DFT results

An O atom (of a hydroxyl; neighbours In at 2.23 Å (which has 5 O), In at 2.26 Å (5 O), Zn at 2.37 Å (4 O); H at 0.966 Å; 0.97 Å from the defect) at interstitial H (charge +1; as a hydroxyl; nearest metals In at 2.7 Å, In at 2.8 Å, Zn at 2.9 Å, In at 3.2 Å and In at 3.6 Å) in amorphous InGaZnO4 of low density (4.75 g/cm³) was studied in r²SCAN with half a core hole (remark: such values missed their lab check; a learned potential made the glass; includes a lasting rearrangement of the glass), where its defect-induced shift of the same atom's O K-edge onset equals 2.56 eV and its centre-of-gravity shift of the O K-edge absorption spectrum with respect to the same atom in the defect-free cell equals 1.58 eV.